LDA predicts that a neutral Zn vacancy (VZn) in AlB2-type ScZn₂ (36-atom cell) has an electronic density of states near the Fermi level (within about 0.4 eV) of 0.723 states/eV per atom. PBEsol gives CrPt₇ in P1̄, No. 2 an electronic density of states near the Fermi level (within about 0.4 eV) of 1.218 states/eV per atom, a spin polarization near the Fermi level of 27.40 % and a largest local magnetic moment (spin contribution) of 2.060 μ_B. vdW-DF-C09 predicts that a neutral Ni vacancy (VNi) in NiCu₇ in P2/m, No. 10 (32-atom cell) has an electronic density of states near the Fermi level (within about 0.4 eV) of 0.417 states/eV per atom. optB86b-vdW predicts that NiGaSn in F4̄3m, No. 216 has an electronic density of states near the Fermi level (within about 0.4 eV) of 0.364 states/eV per atom. LDA gives neutral antisite Mg on the Sc sublattice (MgSc) in SrMg₂ScAu₄ in R3̄m, No. 166 (32-atom cell) an electronic density of states near the Fermi level (within about 0.4 eV) of 0.492 states/eV per atom. HSE06 predicts that SrMg₄Zn in Pmma, No. 51 has an electronic density of states near the Fermi level (within about 0.4 eV) of 0.405 states/eV per atom. PBEsol+SOC gives a neutral Fe vacancy (VFe) in Mg₂Fe₃P in R3̄m, No. 166 (24-atom cell) (remark: not the ground state) an electronic density of states near the Fermi level (within about 0.4 eV) of 0.811 states/eV per atom, a net spin magnetic moment per cell of 18.71 μ_B, a largest local magnetic moment (spin contribution) of 1.860 μ_B and a largest magnitude of the atomic orbital moment μ_L of 0.058 μ_B. r²SCAN+rVV10 gives YGeS in I4/mmm, No. 139 an electronic density of states near the Fermi level (within about 0.4 eV) of 0.334 states/eV per atom. r2SCAN gives Fe substituting for Co in CoAg4Al3 in Pmm2 (1 in 4) an electronic density of states near the Fermi level (within about 0.4 eV) of 0.395 states/eV per atom, a spin polarization near the Fermi level of -2.53 %, a net spin magnetic moment per cell of 2.57 μ_B and a largest local magnetic moment (spin contribution) of 2.951 μ_B. optB88-vdW gives a neutral As-on-Ge antisite (site 3 of 3) in La2Pd4Ge3As in P4mm (30-atom cell) an electronic density of states near the Fermi level (within about 0.4 eV) of 0.475 states/eV per atom. HSE06 gives a Ta dopant on a Hf site (TaHf) in La₃HfBi₅ in P6₃/mcm, No. 193 (1 in 4) an electronic density of states near the Fermi level (within about 0.4 eV) of 0.235 states/eV per atom. HSE06 predicts that La₂Lu₂Co₂Sn₅ in Cm, No. 8 has an electronic density of states near the Fermi level (within about 0.4 eV) of 0.443 states/eV per atom and a ΔE_mix vs. C2/m Lu₄Co₂Sn₅ and C2/m La₄Co₂Sn₅ of 21.96 meV/atom. PBEsol predicts that SrLaIr₄Ge₄ in P4/mmm, No. 123 has an electronic density of states near the Fermi level (within about 0.4 eV) of 0.384 states/eV per atom. PBEsol gives Mg3CuAl3Ge2 in P31m an electronic density of states near the Fermi level (within about 0.4 eV) of 0.276 states/eV per atom. r2SCAN predicts that a Lu dopant on a Ti site (LuTi) in hexagonal titanium diboride (1 in 8) has an electronic density of states near the Fermi level (within about 0.4 eV) of 0.130 states/eV per atom. PBEsol predicts that a neutral Mn vacancy (VMn) (site 2 of 3) in Mn₅O₈ in R3̄m, No. 166 (26-atom cell) has an electronic density of states near the Fermi level (within about 0.4 eV) of 0.284 states/eV per atom, a spin polarization near the Fermi level of -56.72 %, a net spin magnetic moment per cell of 27 μ_B and a largest local magnetic moment (spin contribution) of 3.916 μ_B. r²SCAN+SOC predicts that a neutral W vacancy (next to 6 Mo and 2 W) in Nb2W3Mo2 in R-3m (28-atom cell) has an electronic density of states near the Fermi level (within about 0.4 eV) of 0.613 states/eV per atom. HSE06 predicts that a neutral Mo vacancy (VMo) (site 2 of 2) in Mo₂Rh₃Co₃ in P6̄m2, No. 187 (24-atom cell) has an electronic density of states near the Fermi level (within about 0.4 eV) of 0.436 states/eV per atom, a spin polarization near the Fermi level of 5.51 %, a net spin magnetic moment per cell of 14.87 μ_B and a largest local magnetic moment (spin contribution) of 2.131 μ_B. r2SCAN gives Ru substituting for Mn in MnGa4 in R-3m (1 in 6) an electronic density of states near the Fermi level (within about 0.4 eV) of 0.291 states/eV per atom, a spin polarization near the Fermi level of 8.68 %, a net spin magnetic moment per cell of 0.298 μ_B and a largest local magnetic moment (spin contribution) of 2.188 μ_B. vdW-DF-cx predicts that Ga substituting for Sn (site 3 of 3) in AuCuSn2 in P-1 (1 in 12) has an electronic density of states near the Fermi level (within about 0.4 eV) of 0.347 states/eV per atom. HISS gives Sn₃Ge₇Si₆ in Cm, No. 8 an electronic density of states near the Fermi level (within about 0.4 eV) of 0.011 states/eV per atom. HSE06 predicts that a N dopant on an As site (NAs) in NiAs-type aluminium arsenide (1 in 24) has an electronic density of states near the Fermi level (within about 0.4 eV) of 0.157 states/eV per atom. TASK predicts that a neutral Ca vacancy (VCa) (site 2 of 2) in Ca₈Sb₅P in I4̄, No. 82 (28-atom cell) has an electronic density of states near the Fermi level (within about 0.4 eV) of 0.311 states/eV per atom. HSEsol predicts that a neutral P vacancy (VP) in BaPdP in P6̄m2, No. 187 (24-atom cell) (remark: doubtful) has an electronic density of states near the Fermi level (within about 0.4 eV) of 0.274 states/eV per atom.